We ran PET-OMat-S (machine-learned potential) on TaWMoCo5 (Amm2) (remark: without LO-TO splitting) and found that its maximum zone-center phonon frequency (no LO-TO splitting) is 272 cm^-1.

We ran PBEsol on Ir$_{2}$C (Pnnm) and found that its volume is 12.0 Å³ per atom.

We ran SevenNet-0 (machine-learned potential) on LaMn$_{3}$O$_{4}$ (Pm$\bar{3}$n) and found that its lowest q = 0 optical phonon frequency ν$_{opt}$ (minus sign if imaginary) is -82.20 cm^-1.

When Ta$_{2}$NbW$_{2}$Si$_{4}$ (C2/m) is calculated with r2SCAN, the avg. 1NN shell distance (Si site) is 2.848 angstrom.

When PbCdTe$_{2}$ (P4/mmm) is calculated with r2SCAN, the D$_{calc}$ is 8.117 g/cm3, the average nearest-neighbor distance is 3.222 angstrom, the unit cell dimension a is 4.151 angstrom and the average of the 10 shortest interatomic distances from the Cd site is 3.305 angstrom.

When BaCu$_{2}$O$_{2}$ (I4$_{1}$/amd) (+2% uniaxial strain parallel to [100]) is calculated with GLLB-SC, the calculated band gap is 3.47 eV.

When ScV$_{2}$ (P6/mmm) (+2% (0001) biaxial strain) is calculated with PBEsol, the calculated band gap is 0.00 eV.

When MgAl$_{2}$ZrO$_{6}$ (P$\bar{3}$m1) is calculated with SevenNet-0 (machine-learned potential), the volume is 10.9 Å³ per atom.

When Ba$_{2}$CaB$_{2}$Se$_{6}$ (C2/m) is calculated with PET-OMat-S (machine-learned potential), the volume is 28.4 Å³ per atom.

We ran SevenNet-0 (machine-learned potential) on VW8 (I4/mmm) (+3.6% shear strain between [100] and [001]) and found that its energy relative to the unstrained structure is 1.713 meV/atom and its shearing stress (τ) is 1.028 GPa.

When Ir3PbB (R-3m) is calculated with MACE-MPA-0 (machine-learned potential), the VRH shear modulus G is 80.12 GPa, the Young's modulus E in the Hill approximation is 214.0 GPa, the second-order elastic constant C$_{11}$ is 362.0 GPa, the second-order elastic constant C$_{12}$ is 187.2 GPa, the second-order elastic constant C$_{13}$ is 139.7 GPa and the second-order elastic constant C$_{33}$ is 309.8 GPa.

When BaMgAu (P4/nmm) is calculated with HSE06, the average DOS within approximately ±0.2 eV of the Fermi level is 0.569 states/eV per atom.

We ran r2SCAN on WPd12 (Im-3) and found that its polycrystalline Poisson's ratio ν (Hill average) is 0.363, its longitudinal wave velocity of the polycrystalline aggregate is 4.514 km/s, its transverse acoustic velocity v$_{T}$ in polycrystalline form is 2.096 km/s and its Debye temperature (elastic) is 281.9 K.

We ran r2SCAN on In$_{4}$Ga$_{3}$P$_{6}$Sb (R3m) and found that its volume is 24.6 Å³ per atom.

We ran PET-OMat-S (machine-learned potential) on ZrAgGe (I4/mmm) (remark: without LO-TO splitting) and found that its maximum zone-center phonon frequency (no LO-TO splitting) is 212 cm^-1.

When CBr$_{4}$N$_{2}$S$_{3}$ (Pna2$_{1}$) is calculated with rVV10 (remark: doubtful), the directional harmonic mean hole mass ⟨1/m$_{h}$*⟩⁻¹ is 2.630 m_e.